With GFN1-xTB (tight binding), we obtain for W2Mo2S7Se in Pm (-3% uniaxial strain along [010], other dimensions held) (remark: doubtful) a m_e* of 1.03 m_e.
Calculations on CdZnGa4O8 in C2/m with r²SCAN+D3(BJ) yield a m_e* of 0.21 m_e.
Calculations on Y2HfGeO7 in Cm (at 10 GPa) with PBE yield a m_e* of 0.60 m_e.
With rVV10, we obtain for GaAlB2N4 in Pmm2 a m_e* of 0.49 m_e.
With vdW-DF-C09, we obtain for Tl2MoO6 in P-31m a m_e* of 0.36 m_e.
With LDA, we obtain for In2GaP3 in Cm (-0.5% biaxial strain in the (001) plane) a m_e* of 0.07 m_e.
Calculations on Al8Se5S3 in Pm (+2.4% biaxial strain in the (001) plane) with GLLB-SC (remark: doubtful) yield a m_e* of 0.49 m_e.
Calculations on InGa2AlO6 in R3 with r²SCAN+D4 yield a m_e* of 0.27 m_e.
With PBE, we obtain for Ba2ZrPbO6 in P4/mmm (-3% biaxial strain in the (001) plane) a m_e* of 0.19 m_e.
Calculations on Sc2Ge2Te5 in P-3m1 with vdW-DF-C09 yield a m_e* of 0.49 m_e.
With PBEsol, we obtain for TaNbO5 in P2/m (-0.5% biaxial strain in the (010) plane) (remark: doubtful) a m_e* of 0.63 m_e.
With vdW-DF-cx, we obtain for a 2D sheet of GaSBr (+1% biaxial strain in its plane) (remark: doubtful) a m_e* of 0.66 m_e.
Calculations on CuBiNF in P3m1 with r2SCAN yield a m_e* of 0.76 m_e.
With PBEsol, we obtain for H2TeO3 in P1 a m_e* of 0.86 m_e.
Calculations on Ag6AsPS6 in R3 (+1.2% uniaxial strain along [0001]) with r2SCAN yield a m_e* of 0.48 m_e.
With PBE, we obtain for SiGe in Cm (+0.8% uniaxial strain along [010]) (remark: doubtful) a m_e* of 0.28 m_e.